Calculated properties

According to r2SCAN meta-GGA, cubic Zn(CN)2 (P-43m) has a crystal density of 1.91 g/cm^3, a ΔE vs. competing phases of 284 meV/atom and a cohesive energy per atom of 5.09 eV atom⁻¹. Measurements on it find a density of 1.852 g/cm³ (C3, cubic).

According to r2SCAN+rVV10, MnCl3 (R3) has an energy separation between the highest and second-highest valence bands at the VBM k-point of 0.00 eV, a smallest splitting between the lowest and next conduction bands near the conduction band minimum of 0.00 eV and a minimum VB1–VB2 splitting over states near the VBM of 0.00 eV.